First-principles data

## N-doped Si3Ge (P-4m2, 0.521% of Si sites substituted, 1.9×10²⁰ cm⁻³), ordered alloy, periodic array of neutral dopants, site beside 4 Si, at the undoped r2SCAN lattice, a competing form, site symmetry -42m
r2SCAN meta-GGA results
remark: not checked against measurements
energy relative to the preferred form with site symmetry m: 0.38 eV
mean nearest-neighbor distance of N: 2.036 Å
displacement of N from the lattice site: 0.00 Å